First-principles data

crystal	system	method	result
wurtzite AlN	defect pair of a hafnium dopant on an aluminum site and the nitrogen vacancy, net charge +1, electron spin 1/2, roughly Cs local symmetry	HSE06	total aluminum spin population 0.39 electrons; total hafnium spin population 0.36 electrons; total nitrogen spin population 0.25 electrons
sapphire (Al2O3)	gold dopant on an aluminum site, defect charge +1, electron spin 1/2, point symmetry ~C1	DD-PBE0 on HSE06 geometries	total aluminum spin population -0.01 electrons; total gold spin population 0.42 electrons; total oxygen spin population 0.59 electrons